Computed values

- HfCoNiSi2 (C2/m), Ge substituting for Si (next to 3 Co, 1 Ni and 1 Si), 1 in 12: optB86b-vdW D(E) averaged from about 0.4 eV below to about 0.4 eV above E$_F$ 0.635 states/eV per atom
- hafnium zirconium titanium selenide (HfZrTiSe$_6$), In$_{\mathrm{Ti}}$ center in a sheet, 1 in 4: PBEsol work function φ 5.66 eV
- monoclinic GaAl$_4$P$_4$As (Cm): MACE-MPA-0 (machine-learned potential) average volume per atom 21.2 Å³/atom
- hexagonal WSi$_2$ (P6$_2$22), vanadium atom occupying a W lattice site, 1 in 9: optB88-vdW (remark: doubtful: it includes the strain energy of another functional's geometry) energy of substitution -0.94 eV
- hexagonal indium gallium aluminum oxide (In$_2$GaAlO$_6$) (P-6m2), Al$_{\mathrm{i}}$ (q = 0) center, 30-atom cell, from the pure elements: SevenNet-l3i5 (machine-learned potential) ΔE$_f$ 1.24 eV
- orthorhombic zirconium molybdenum sulfide (ZrMoS$_4$) (Pmmn), isolated sheet, 1 layer: PET-OMat-S (machine-learned potential) (remark: doubtful: it includes the strain energy of another functional's geometry) enthalpy of formation -1.03 eV/atom
- SnF2 (P212121): LDA computed largest E$_g$ near the Fermi energy 3.158 eV, computed HOMO-LUMO energy gap ΔE$_{HL}$ 3.158 eV
- monoclinic GaAl$_2$BAs$_4$ (Cm), V$_{\mathrm{Al}}$ (q = 0) center (site 2 of 2), 32-atom cell, from the pure elements: LDA (remark: doubtful: it includes the strain energy of another functional's geometry) ΔE$_f$ 2.88 eV
- cubic intermetallic NaTl (Fd-3m): AM05 computed bandgap energy 0.00 eV
- B1 ScN, (110) face, 11.2 Å film: PET-MAD-S 1.6 (machine-learned potential) surface energy 3.07 J/m^2
- monoclinic TiSiN$_2$O (Cc): PW91 computed smallest valence-to-conduction band gap at the same k-point 2.483 eV
- tetragonal scandium vanadium nitride (ScV$_4$N$_5$) (P4/mmm): PBE D(E) averaged from about 0.4 eV below to about 0.4 eV above E$_F$ 0.611 states/eV per atom
- tetragonal intermetallic MnFeNi$_4$Pt$_2$ (I4/mmm): PET-OMat-S (machine-learned potential) enthalpy of formation -0.21 eV/atom
- monoclinic Ta$_2$Mo$_2$S$_5$Te$_3$ (Cm), Br$_{\mathrm{S}}$ center (site 3 of 5), 1 in 10: PBE+D3(BJ) (remark: doubtful) D(E) averaged from about 0.4 eV below to about 0.4 eV above E$_F$ 0.368 states/eV per atom
- orthorhombic strontium hafnium oxide (Sr$_2$HfO$_4$) (Pbam), (010) face, 15.5 Å film: PBE ionisation energy 4.30 eV
- orthorhombic cobalt copper silicide (CoCuSi$_2$) (Pmn2$_1$), (100) face, 3.4 Å film: LDA D(E) averaged from about 0.2 eV below to about 0.2 eV above E$_F$ 0.539 states/eV per atom
- YSc2N3 (Immm), (001) surface, 19.5 Å film: r2SCAN ionisation energy 3.71 eV
- hydrophilite (CaCl$_2$), (001) face, 8.2 Å film: r2SCAN surface energy 0.43 J/m^2
- HfSTe (P3m1), sheet, 3 layers: PBE+D3(BJ) cleavage energy 0.46 J/m^2
- rhombohedral La$_2$NP (R-3m), O$_{\mathrm{N}}$ center, under +1% of biaxial strain in the (0001) plane ({111} on the underlying cubic axes), 1 in 7: r2SCAN D(E) averaged from about 0.4 eV below to about 0.4 eV above E$_F$ 0.120 states/eV per atom
- monoclinic sodium yttrium scandium sulfide (NaY$_2$ScS$_4$) (C2/m), (010) face, 5.8 Å film: PBE work function φ 2.68 eV
- rhombohedral zirconium titanium germanide (ZrTiGe$_2$) (R-3m), (11-20) face, 3.8 Å film: revPBE (remark: doubtful: it includes the strain energy of another functional's geometry) surface energy 1.55 J/m^2
- HgZn3S2Te2 (P3m1), I substituting for Te (site 1 of 4), 1 in 12: PET-OMat-S (machine-learned potential) energy of substitution 0.24 eV
- rhombohedral cadmium mercury telluride (Cd$_4$HgTe$_5$) (R3m): Stillinger-Weber (force field) C$_{44}$ 16.98 GPa
- trigonal magnesium zinc selenide (MgZnSe$_2$) (P3m1): PET-OMAD-S (machine-learned potential) enthalpy of formation -0.92 eV/atom
- hexagonal diamond Sn (P63/mmc), (0001) surface, 15.1 Å film, hydrogen-capped: vdW-DF-C09 work function φ 4.49 eV
- monoclinic BiSbAsPO$_8$ (Pm): PBEsol average distance from As to its 4 nearest neighbors 1.695 Å, average distance from P to its 4 nearest neighbors 1.556 Å
- InBP$_2$, film with its surfaces parallel to the (11-20) planes, about 7 Å thick (on the ordered crystal's own axes), with N for the outermost P: PBEsol computed smallest valence-to-conduction band gap at the same k-point 0.469 eV
- orthorhombic tantalum vanadium phosphide (TaVP$_2$) (Imm2), (100) face, 4.9 Å film: PBE surface energy 2.69 J/m^2
- hexagonal intermetallic Mg$_2$Co (P6$_2$22): PBEsol crystal density 3.579 g/cm³, average nearest-neighbor distance ⟨d$_{NN}$⟩ 2.613 Å, lattice constant a 5.094 Å, cell length c 13.32 Å, average distance from Co to its 10 nearest neighbors 2.629 Å
- rhombohedral TiHfCN (R3m), (11-20) face, 4.7 Å film: PBEsol (remark: doubtful: it includes the strain energy of another functional's geometry) surface energy 3.63 J/m^2
- Sn3SSe5, neutral Sn vacancy (next to 6 Se) in a sheet, 27-atom cell, from the pure elements: PBEsol (remark: doubtful) ΔE$_f$ 4.02 eV